| Formula | Space group | System | Method | Isotropic shear modulus μ (Hill approximation) [GPa] | Young's modulus (Voigt–Reuss–Hill average) [GPa] | max. Γ phonon freq. (computed cell) [cm⁻¹] | Configurational energy (P2/m ordering taken as zero) [meV atom⁻¹] | Poisson's ratio (Voigt–Reuss–Hill average) | Longitudinal sound speed in the polycrystalline material [km/s] |
|---|---|---|---|---|---|---|---|---|---|
| BaSrCdLaTe4 | Imma | Imma order with 100% unlike pairs | SevenNet-0 (machine-learned potential) | 12.65 | 33.78 | 114.6 | 12.44 | 0.335 | 3.013 |